Ir<sub>3</sub>NiGe<sub>2</sub>Si<sub>2</sub> in Fmm2, orthorhombic was studied in RPBE (remark: doubtful: it includes the strain energy of another functional's geometry), where its energy of mixing ΔE<sub>mix</sub> (reference states: Ni<sub>2</sub>GeSi and Ir<sub>2</sub>GeSi, both in space group Pmm2) equals 0.222 meV/atom. IrNi<sub>3</sub>Ge<sub>2</sub>Si<sub>2</sub> in I4mm, tetragonal was studied in DFT-PBE (remark: doubtful: the cell and its end members may not have kept one structure), where its energy of mixing ΔE<sub>mix</sub> (reference states: Ni<sub>2</sub>GeSi and Ir<sub>2</sub>GeSi, both in space group Pmm2) equals -31.60 meV/atom.